Calculated properties

DFT (PBEsol) run on Ta2WRu2 (I4mm) (remark: doubtful: the cell is unstable against strain in DFT) finished: stiffness matrix element C11 = 235.4 GPa, stiffness matrix element C12 = 365.2 GPa, stiffness matrix element C13 = 222.9 GPa, stiffness matrix element C33 = 375.4 GPa, stiffness matrix element C44 = 65.91 GPa
DFT (PBEsol) run on Ti3Ru4Ta (Pmmm) finished: bulk resistivity at room temperature = 12.2 μΩ·cm